First-principles data

Calculations on Na substituting for Ga in gallium nitride (GaN) (charge -1, spin 1/2, about Cs symmetry, nucleus: Ga with 4 N at 1.93 to 1.94 Å, 1.94 Å from the atom with the most spin, mean of 2 alike) with PBEsol on HSE06 geometries yield a CQ(⁶⁹Ga) of 10.9 MHz and a Voronoi spin population of the atom of -0.002 electrons.